Computed values

We ran r2SCAN+rVV10 on Rh2AsSe3 [P21, no. 4] and found that its formation energy is -0.57 eV/atom. We ran r2SCAN+U on Fe2TiO6 [P312] and found that its formation energy is -1.87 eV/atom. When CsAgF6 [R-3, no. 148] (spin polarization neglected) is calculated with DFT-r2SCAN, the formation energy is -1.53 eV/atom. When BaB4O7 [C2, no. 5] is calculated with DFT-PBE, the formation energy is -2.58 eV/atom. In the lab, EuCl2 (Pnma) shows a formation enthalpy of -2.85 eV/atom (298 K). When EuCl2 [P-62m] is calculated with r2SCAN+rVV10, the formation energy is -2.83 eV/atom. When Mn5O6(P2O7) [P-1] is calculated with DFT-r2SCAN, the formation energy is -2.07 eV/atom. We ran DFT-PBE on Mg10Ge2Sb2Te3 [C2, no. 5] and found that its formation energy is -0.48 eV/atom. We ran DFT-r2SCAN on LaNi4Sn2 [I4/mcm, no. 140] and found that its formation energy is -0.40 eV/atom. We ran DFT-HSE06 on Lu2AuO2F3 [C2/m, no. 12] and found that its formation energy is -3.22 eV/atom. We ran DFT-HSE06 on MgZn(CN2)2 [C2/m, no. 12] and found that its formation energy is -0.32 eV/atom. We ran DFT-r2SCAN on Li2NiMn2O6 [C2/m, no. 12] and found that its formation energy is -1.99 eV/atom. When scheelite-type LiLuF4 is calculated with DFT-PBEsol, the formation energy is -3.71 eV/atom. We ran DFT-r2SCAN on Mg2NiMn3O8 [P-1] and found that its formation energy is -2.21 eV/atom. Experimentally, SnSe (Pnma) has a formation enthalpy of -21.7 kcal/mol (298 K, hot-zone calorimetry). We ran vdW-DF-cx on SnSe [P4/nmm, no. 129] and found that its formation energy is -0.30 eV/atom. We ran r2SCAN+rVV10 on KMo3Te3 [P63/m, no. 176] and found that its formation energy is -0.57 eV/atom. When Sr2Ta3O9 [P4/mbm, no. 127] is calculated with DFT-r2SCAN, the formation energy is -3.24 eV/atom.